{"formula": "Ag1 Al3 Cs2 F12", "sg": "R-3m, no. 166", "xc": "r2SCAN", "average atomic basin volume of cesium from Bader analysis [Å³]": 35.0, "average atomic basin volume of silver from Bader analysis [Å³]": 19.3, "average atomic basin volume of aluminum from Bader analysis [Å³]": 3.0, "average atomic basin volume of fluorine from Bader analysis [Å³]": 13.9}